Task: estimate the r²SCAN result for Y2MgGe2 in P4/mbm.
Answer: volume per atom 22 Å3/atom

Q: What does r²SCAN give for Al1 Ba1 H6 Na1 in P21/c?
A: The volume per atom is 13 Å3/atom.

Task: estimate the rev-vdW-DF2 result for Pt11SiS24 in R-3.
Answer: volume per atom 18 Å3/atom

Task: estimate the r2SCAN+rVV10 result for ordered HgGe0.5Si0.5As2 in I-4.
Answer: volume per atom 24 Å3/atom

Q: What does r2SCAN+U give for Nb4 O12 V1 in P1?
A: The volume per atom is 13 Å3/atom.

Q: What does r²SCAN give for Co7 Ge8 Nb1 Te8 in P1?
A: The volume per atom is 18 Å3/atom.

Task: estimate the HSE06 result for Ba2 Nb4 O18 Ti3 in P21/c.
Answer: volume per atom 13 Å3/atom

Q: What does r²SCAN give for Ir4 Ni5 in I4/mmm?
A: The volume per atom is 12 Å3/atom.